First-principles data

r2SCAN with half a core hole run on a-InGaZnO (In:Ga:Zn = 3:2:1), O atom (of those within 4 Å) whose 1s level changes most at an O vacancy (charge 0) (remark: such values missed their lab check; a learned potential made the glass; some sites may ionize in a larger cell; some sites aren't minima in HSE06; some sites include a lasting rearrangement of the glass) finished: center of gravity of the O K-edge absorption from 528 to 548 eV (mean of the 3 sites coordinated to 3 In, 1 eV broadening, energy scale calibrated to the measured ZnO peak) = 538.29 eV, O K-edge NEXAFS centroid position (528 to 548 eV, broadened by 1 eV, energy axis calibrated on the experimental ZnO peak, mean of the 7 absorbing sites with a first coordination shell of 1 In, 1 Ga and 1 Zn) = 538.75 eV, mean change in the oxygen K-edge X-ray absorption onset energy of the same atom on introducing the defect (32 sites) = -0.39 eV, edge-onset shift ΔE in the O K-edge absorption spectrum versus the same atom in the defect-free host, lowest of 32 sites = -1.06 eV, shift in the O K-edge onset energy relative to the same atom in the defect-free structure, highest value among 32 sites = 0.24 eV, 1σ dispersion of the change in onset position of the oxygen K absorption edge over 32 sites = 0.34 eV
LAK with a full core hole on r2SCAN geometries run on amorphous InGaZnO4 (cooled at 270 K/ps), random O atom, defect-free (remark: such values missed their lab check; a learned potential made the glass) finished: center of gravity of the O K-edge absorption between 528 and 548 eV, averaged over the 5 sites with 3 In and 1 Zn nearest neighbors (1 eV broadening, calibrated against the experimental ZnO peak) = 538.17 eV, center of gravity of the O K-edge absorption between 528 and 548 eV, averaged over the 5 sites with 1 In and 2 Ga nearest neighbors (1 eV broadening, calibrated against the experimental ZnO peak) = 538.53 eV, O K-edge NEXAFS centroid position (528 to 548 eV, broadened by 1 eV, energy axis calibrated on the experimental ZnO peak, mean of the 6 absorbing sites with a first coordination shell of 1 In, 1 Ga and 1 Zn) = 538.47 eV, O K-edge NEXAFS centroid position (528 to 548 eV, broadened by 1 eV, energy axis calibrated on the experimental ZnO peak, mean of the 7 absorbing sites with a first coordination shell of 1 In, 1 Ga and 2 Zn) = 538.53 eV, center of gravity of the O K-edge absorption between 528 and 548 eV, averaged over the 5 sites with 1 In and 3 Zn nearest neighbors (1 eV broadening, calibrated against the experimental ZnO peak) = 538.47 eV
LAK with a full core hole on r2SCAN geometries run on amorphous gallium-zinc oxide (1:2 Ga:Zn), hydroxyl's O at interstitial H (charge +1) (remark: such values missed their lab check; a learned potential made the glass; most sites include a lasting rearrangement of the glass) finished: center of gravity of the O K-edge absorption between 528 and 548 eV, averaged over the 7 sites with 1 Ga and 1 Zn nearest neighbors (1 eV broadening, calibrated against the experimental ZnO peak) = 539.47 eV, center of gravity of the O K-edge absorption between 528 and 548 eV, averaged over the 6 sites with 1 Ga and 2 Zn nearest neighbors (1 eV broadening, calibrated against the experimental ZnO peak) = 539.58 eV, center of gravity of the O K-edge absorption from 528 to 548 eV (mean of the 3 sites coordinated to 2 Zn, 1 eV broadening, energy scale calibrated to the measured ZnO peak) = 539.45 eV, center of gravity of the O K-edge absorption from 528 to 548 eV (mean of the 9 sites coordinated to 3 Zn, 1 eV broadening, energy scale calibrated to the measured ZnO peak) = 539.30 eV, mean change in the oxygen K-edge X-ray absorption onset energy of the same atom on introducing the defect (27 sites) = 1.81 eV, edge-onset shift ΔE in the O K-edge absorption spectrum versus the same atom in the defect-free host, lowest of 27 sites = 1.13 eV
r2SCAN with half a core hole run on a-InGaZnO (In:Ga:Zn = 1:4:1), O atom (of those within 4 Å) whose 1s level changes most at an O vacancy (charge 0) (remark: such values missed their lab check; a learned potential made the glass; some sites may ionize in a larger cell; some sites include a lasting rearrangement of the glass) finished: center of gravity of the O K-edge absorption between 528 and 548 eV, averaged over the 8 sites with 1 In and 2 Ga nearest neighbors (1 eV broadening, calibrated against the experimental ZnO peak) = 538.88 eV, O K-edge NEXAFS centroid position (528 to 548 eV, broadened by 1 eV, energy axis calibrated on the experimental ZnO peak, mean of the 3 absorbing sites with a first coordination shell of 1 In, 1 Ga and 1 Zn) = 538.94 eV, mean change in the oxygen K-edge X-ray absorption onset energy of the same atom on introducing the defect (32 sites) = -0.37 eV, edge-onset shift ΔE in the O K-edge absorption spectrum versus the same atom in the defect-free host, lowest of 32 sites = -1.37 eV, shift in the O K-edge onset energy relative to the same atom in the defect-free structure, highest value among 32 sites = 0.64 eV, 1σ dispersion of the change in onset position of the oxygen K absorption edge over 32 sites = 0.40 eV